DFT results

With GGA-PBEsol, we obtain for Sr2SnSb2 (Immm) a mean atomic volume of 31.6 A^3/atom.

Calculations on ordered In0.8Ga0.2As0.1P0.1Sb0.8 (C222) with MACE-MPA-0 (machine-learned potential) yield a K_0 of 45 GPa.

Calculations on TiMo2Al2 (P4/mbm) with r²SCAN yield a cell parameter a of 6.753 Å, a unit cell dimension c of 3.391 Å, a crystal density of 6.309 g/cm³, a mean nearest-neighbor separation of 2.527 Å, a shortest Al–neighbor distance in the first coordination shell of 2.443 Å and a longest Al bond length in the first coordination shell of 2.665 Å.

With rev-vdW-DF2, we obtain for In2GaTeSe2 (Cm) (under uniaxial strain of -2% in the [100] direction) a mean atomic volume of 29.9 A^3/atom.

With DFT-LDA, we obtain for anatase-type ZrO2 (I41/amd) (remark: doubtful: it includes the strain energy of another functional's geometry) a total-energy difference E − E_P3121 of -422.3 meV atom⁻¹.

With PET-OMat-S (machine-learned potential), we obtain for Li14P2N6O3 (P-3) (biaxially strained by -1.2% in the (0001) plane) a mean atomic volume of 8.8 A^3/atom.

With HISS, we obtain for Hf2NbGa (Cmcm) (fixed Hf2NbAl cell) a density of electronic states g(E) within roughly 0.2 eV on either side of the Fermi level of 0.627 states/eV per atom.

With r²SCAN, we obtain for Fe5GaIn2 (P4/mmm) (at p = 15 GPa) a mean atomic volume of 13.1 A^3/atom.

When Fe2O3 (R-3c) is measured, a = 5.035 Å (hematite, powder, natural sample, XRD Rietveld refinement) and the density is 5240 kg/m³ (trigonal, 293 K). With r²SCAN, we obtain for hematite (Fe2O3) a cell parameter a of 5.093 Å, a unit cell dimension c of 13.77 Å, a crystal density of 5.143 g/cm³ and a mean nearest-neighbor separation of 1.966 Å.

Calculations on Ta2AgCo3Ni2 (Cmmm) with GGA-PBEsol yield a mean atomic volume of 12.5 A^3/atom.

Calculations on Hf2W2C3 (C2/m) with GGA-PBEsol yield a mean atomic volume of 12.4 A^3/atom.

With MACE-MPA-0 (machine-learned potential), we obtain for TaPt2Ni (I4/mmm) a K_0 of 275 GPa.

Calculations on LaNi4Ga2Al (R-3m) with HISS yield a theoretical band-gap energy of 0.00 eV.

With PET-OMat-S (machine-learned potential), we obtain for SrPd3Au2 (P6/mmm) (remark: without LO-TO splitting) a highest Γ-point phonon frequency of 213 cm^-1.

Calculations on In5AlP3Sb3 (Amm2) with AM05 yield a density of electronic states g(E) within roughly 0.4 eV on either side of the Fermi level of 0.382 states/eV per atom.

With GGA-PBEsol, we obtain for Zr12AlSi5C6 (P-62m) a density of electronic states g(E) within roughly 0.4 eV on either side of the Fermi level of 0.341 states/eV per atom.

With GGA-PBEsol, we obtain for NpAs2 (P4/nmm) a ΔE_f of -0.46 eV/atom.

Calculations on ordered CaZnGe0.5Sn0.5 (P-6m2) with r²SCAN (remark: without LO-TO splitting) yield a highest Γ-point phonon frequency of 234 cm^-1.

Calculations on Lu2NiO4 (Fmmm) with r2SCAN+rVV10 yield a maximum atom-resolved spin moment of 1.514 Bohr magnetons.

Calculations on ordered In0.625Ga0.375N (C222) with TASK yield a strong-absorption onset (α = 10 μm⁻¹) of 3.689 eV, a power reflection coefficient at 589 nm of 22.78 %, a refractive index at 589 nm of 2.825, a k (589 nm) of 0.051, a refractive index at 193 nm of 2.844 and a k (193 nm) of 1.979.

With rev-vdW-DF2, we obtain for TiNbZrS3Se3 (R3) a mean atomic volume of 21.3 A^3/atom.

With BLYP, we obtain for UWB4 (Cmmm) (+2% biaxial strain in the (001) plane) (remark: doubtful) a magnetic moment of 0.15 μ_B/atom.

Experimentally, Ga0.5In0.5As (alloy, F-43m) has a band gap of 0.72 eV (polycrystal, 300 K, direct, n = 5e16 to 2.5e18 cm-3, photoconductivity). Calculations on ordered Ga0.5In0.5As (Pmc21) with GW (G₀W₀@r2SCAN) yield a theoretical direct gap E_g,dir of 0.705 eV.

Calculations on Cu3In2 (P-3m1) (fixed Ni3In2 cell) with GGA-PBEsol yield a density of electronic states g(E) within roughly 0.2 eV on either side of the Fermi level of 0.228 states/eV per atom.

With SevenNet-l3i5 (machine-learned potential), we obtain for NaAu3ZrTe4 (P-42m) a mean atomic volume of 31.6 A^3/atom.

Calculations on ordered Hg0.8Zn0.2Se0.2Te0.8 (R3m) with SevenNet-l3i5 (machine-learned potential) (remark: without LO-TO splitting) yield a highest Γ-point phonon frequency of 157 cm^-1.

Calculations on C18H10Cl2O2S2 (P-1) (under uniaxial strain of -2.4% in the [100] direction) with rVV10 yield a wavenumber of the lowest-lying optical phonon at the Brillouin zone centre (negative if imaginary) of 57.81 cm^-1.

Calculations on NdRu2CP (Cmcm) with r²SCAN (remark: doubtful: it includes the strain energy of another functional's geometry) yield a ΔE_f of -0.76 eV/atom.

Calculations on BiSO (I4/mmm) with GGA-PBEsol yield a wavenumber of the lowest-lying optical phonon at the Brillouin zone centre (negative if imaginary) of 59.95 cm^-1.

With OFR2, we obtain for Mo5Cr (C2/m) (+1% strain along [010], no Poisson relaxation) a density of electronic states g(E) within roughly 0.2 eV on either side of the Fermi level of 0.631 states/eV per atom.

With MACE-MPA-0 (machine-learned potential), we obtain for Ta3Cu4 (I4/mmm) (remark: without LO-TO splitting) a highest Γ-point phonon frequency of 202 cm^-1.

With DFT-LDA, we obtain for C2H6Zn (P21/c) (remark: doubtful: it includes the strain energy of another functional's geometry) a ΔE_f of -0.14 eV/atom.